Simulation summary

* FeGeSi (Ima2, No. 46), ferromagnetically ordered: DFT (r2SCAN) (remark: doubtful: it includes the strain energy of another functional's geometry) E_f 0.05 eV per atom
* PtCuAl (Imm2, No. 44): DFT-PBEsol (remark: doubtful: it includes the strain energy of another functional's geometry) E_f -0.59 eV per atom
* GaSc2Al3N6 (Amm2, No. 38): DFT-PBE (remark: doubtful: it includes the strain energy of another functional's geometry) E_f -1.16 eV per atom
* PbGe2S3 (Immm, No. 71): DFT-PBEsol E_f -0.32 eV per atom
* Au4V2O7 (P-3m1, No. 164): DFT-PBE E_f -0.79 eV per atom
* tungsten trisulfide (WS3) (P6/mmm, No. 191): PET-MAD-S 1.6 (machine-learned potential) (remark: doubtful: it includes the strain energy of another functional's geometry) E_f -0.15 eV per atom
* W2MoN3 (Imm2, No. 44), 42% unlike-species pairs, Imm2 ordering: DFT (LDA) (remark: doubtful: it includes the strain energy of another functional's geometry) E_f -0.83 eV per atom
* Sc2AlY3N6 (P2/m, No. 10): DFT (LDA) E_f -2.01 eV per atom
* Fe5Ni3 (Im-3m, No. 229): MACE-MPA-0 (machine-learned potential) E_f 0.04 eV per atom
* Li4Mg8Gd (C2/m, No. 12): PBE+U E_f 0.00 eV per atom
* ordered Mg0.5Cd0.25Zn0.25O (P3m1, No. 156), 10% unlike-species pairs, P3m1 ordering: DFT (r2SCAN) E_f -2.13 eV per atom
* ZrSi7C8 (P3m1, No. 156): SevenNet-l3i5 (machine-learned potential) E_f -0.16 eV per atom
* NbW3Te8 (Pmm2): DFT (r2SCAN) (remark: doubtful: it includes the strain energy of another functional's geometry) E_f -0.18 eV per atom
* β-GaAlO3 (C2/m): vdW-DF-cx (remark: doubtful: it includes the strain energy of another functional's geometry) E_f -2.59 eV per atom
* AlB7N8 (Fmm2, No. 42): r2SCAN+rVV10 (remark: doubtful: it includes the strain energy of another functional's geometry) E_f -1.22 eV per atom
* fluorite titanium dioxide (Fm-3m, No. 225): DFT (LDA) E_f -3.19 eV per atom [expt.: TiO2 (rutile, P42/mnm): formation enthalpy -944 kJ/mol (298.15 K)]
* chromium disilicide (CrSi2) (Fm-3m, No. 225): PW91 E_f 0.22 eV per atom [expt.: CrSi2 (P6222): formation enthalpy -23.1 kcal/mol (298 K)]
* Sn2GeSe3 (P-3m1): DFT-PBEsol E_f -0.37 eV per atom
* SbB3P4 (Amm2): DFT (LDA) (remark: doubtful: it includes the strain energy of another functional's geometry) E_f 0.65 eV per atom
* WS2 (P-3m1): DFT (LDA) E_f -0.74 eV per atom [expt.: WS2 (P63/mmc): formation enthalpy -62 kcal/mol, or -0.896 eV/atom (298 K)]
* ordered W0.5Mo0.5Te2, 2D sheet: DFT (r2SCAN) (remark: doubtful: it includes the strain energy of another functional's geometry) E_f -0.19 eV per atom
* WVSSe3 (P3m1, No. 156): MACE-MPA-0 (machine-learned potential) (remark: doubtful: it includes the strain energy of another functional's geometry) E_f -0.65 eV per atom
* ZrGeSiO6 (P2, No. 3): DFT-PBE E_f -2.54 eV per atom
* SnGeBi2Te5 (R3m, No. 160): rev-vdW-DF2 E_f -0.19 eV per atom
* CoZrSi2 (Pmn21, No. 31): DFT (LDA) E_f -0.77 eV per atom
* defect chalcopyrite manganese thiogallate: MACE-MPA-0 (machine-learned potential) E_f -0.68 eV per atom
* MnPtNi6 (P4/mmm): DFT-PBEsol E_f -0.06 eV per atom
* SnPtS2Se2 (Pm): PBE+D3(BJ) E_f -0.45 eV per atom
* PdSe2 (Pbca): DFT (LDA) E_f -0.31 eV per atom
* Ba4InNbO8 (C2/m, No. 12): SCAN (remark: doubtful: it includes the strain energy of another functional's geometry) E_f -2.90 eV per atom
* MgAgZnGe (F-43m, No. 216): optB88-vdW (remark: doubtful: it includes the strain energy of another functional's geometry) E_f 0.06 eV per atom
* Ru2AuGa (P4/mmm): LAK E_f 0.11 eV per atom